Calculated properties

| crystal | case | functional | remark | A_iso(¹³⁹La) [MHz] | anisotropic HF constant b of ¹³⁹La (defined by A∥ = a + 2b) [MHz] |
|---|---|---|---|---|---|
| A-type La₂O₃ | Ge dopant on a La site complexed with a N dopant on an O site (Ge_{La}–N_{O}), charge +3, spin 1/2, on the O site with 4 La at a mean 2.39 Å, about C1 symmetry, nucleus: La with 7 O at 2.30 to 2.82 Å, 3.64 Å from the atom with the most spin | r2SCAN on HSE06 geometries | the isotropic part lacks core polarization | 10.3 | 4.12 |